First-principles data

1. Na2H6PtO6 (space group P-3, trigonal), sheet, 1 ML: LDA IP 5.0 eV
2. BiTeS (space group C2/m), (110) surface, 8.2 Å film: r2SCAN (remark: doubtful: it includes the strain energy of another functional's geometry) surface energy σ 0.2 J/m^2
3. Sn4AgAuPd2 (space group P2/m, monoclinic), neutral tin vacancy defect (next to 2 Ag, 1 Au and 3 Pd), pure-element reservoirs, 32-atom supercell: mBEEF (remark: doubtful: it includes the strain energy of another functional's geometry) defect formation energy 1.7 eV
4. IrKS2 (11-20) (space group P-3m1, trigonal), 3.7 Å thick film: optB88-vdW (remark: doubtful: it includes the strain energy of another functional's geometry) surface energy σ 0.8 J/m^2
5. trirutile VTa2O6, niobium dopant on a vanadium site, 1 of 4 replaced: PBEsol+DMFT (remark: not the ground state) largest paramagnetic-state d-shell local moment at long times 2.892 Bohr magnetons, maximum instantaneous local moment of a d shell 2.993 Bohr magnetons
6. HgS (001) (space group P4_2/mnm, tetragonal), 12.5 Å thick film: HSEsol+SOC CBM depth below vacuum 5.0 eV
7. infinite-layer CuCaO2, nitrogen dopant on an oxygen site, 1 of 16 replaced: HSE06 DOS within ~0.4 eV of EF 0.184 states/eV per atom
8. PdIn (space group C2/m): PBEsol volume 18 Å³/atom
9. Sn3Ge4C (11-20) (space group P3m1, trigonal), 6.1 Å thick film: r2SCAN+rVV10 (remark: doubtful) DOS within ~0.2 eV of EF 0.227 states/eV per atom
10. Ir2Si (space group Pnma, orthorhombic): r2SCAN+SOC (remark: doubtful: it includes the strain energy of another functional's geometry) formation energy per atom -0.5 eV per atom
11. CuAu-type IrNb: optPBE-vdW DOS within ~0.4 eV of EF 0.854 states/eV per atom
12. HfCo2Si2 (space group I4/mmm, tetragonal), rhenium dopant on a silicon site, 1 of 10 replaced: SG4 DOS within ~0.4 eV of EF 0.635 states/eV per atom
13. PtCoRh2La6 (space group R3, rhombohedral), neutral cobalt-on-rhodium antisite (next to 6 La and 1 Pt), cell size N_atoms = 30: HSE06 DOS within ~0.4 eV of EF 0.586 states/eV per atom
14. HfNi2Cu (space group I4/mmm), (100) surface, 5.6 Å film: HISS+SOC calculated energy gap 0.0 eV
15. NiPtFeMn (space group Imm2, orthorhombic), neutral platinum vacancy defect, cell size N_atoms = 32: r2SCAN DOS within ~0.4 eV of EF 0.886 states/eV per atom, spin polarization near the Fermi level -4.43 %, net magnetic moment of the simulation cell (spin only) 1.84 Bohr magnetons, largest local magnetic moment (spin contribution) 3.717 Bohr magnetons
16. Ru2CaO6 (space group P-31m, trigonal), neutral calcium-on-ruthenium antisite, cell size N_atoms = 27: vdW-DF2 (remark: doubtful: a missing or small moment may come from starting with too little spin, or none) net magnetic moment of the simulation cell (spin only) 0.490 Bohr magnetons, largest local magnetic moment (spin contribution) 0.138 Bohr magnetons